Computed values

Q: What does PBEsol give for orthorhombic InGa₂P₂As (Imm2, orthorhombic)?
A: The formation energy is -0.3 eV/atom.

Task: estimate the r2SCAN+rVV10 result for orthorhombic ordered Sn₀.₅Ge₀.₅N (Ima2, orthorhombic) (remark: doubtful: it includes the strain energy of another functional's geometry).
Answer: formation energy -0.1 eV/atom

Q: What does PBE+D3(BJ) give for a two-dimensional (2D) nanosheet of trigonal MoSTe (P3̄m1, trigonal) (1-layer)?
A: The formation energy is -0.5 eV/atom.

Q: What does rev-vdW-DF2 give for rhombohedral niobium vanadium arsenide (Nb₃V₃As₂) (R32, rhombohedral) (remark: doubtful: it includes the strain energy of another functional's geometry)?
A: The formation energy is -0.3 eV/atom.

Q: What does r²SCAN give for Cu2BiSbS4 (Pmn21)?
A: The formation energy is -0.4 eV/atom.

Task: estimate the r²SCAN result for a two-dimensional (2D) nanosheet of sodium hexabromorhenate(IV) (Na₂ReBr₆) (remark: doubtful: it includes the strain energy of another functional's geometry).
Answer: formation energy -1.2 eV/atom

Task: estimate the r2SCAN+rVV10 result for GaAl2PSbAs (P1).
Answer: formation energy -0.4 eV/atom

Q: What does r²SCAN give for orthorhombic Sn₂SiGeO₈ (Pmmm, orthorhombic)?
A: The formation energy is -2.0 eV/atom.